CoScCrO4 [Imma, orthorhombic]
functional: DFT-r2SCAN
shear modulus: 74 GPa
Young's modulus of elasticity: 195 GPa